Computed values

[PBE] B3 aluminum arsenide: lattice constant a = 5.732 Å, density = 3.594 g/cm³, mean distance to the nearest neighbour = 2.482 Å, shortest distance from Al to another atom = 2.482 Å; vs expt.: a = 5.661 Å (zincblende, 298 K), density = 3.76 g/cm³ (cubic, 300 K)
[SevenNet-0 (machine-learned potential)] Al2Sc5LaO12 (space group Cm, #8): formation energy = -3.36 eV/atom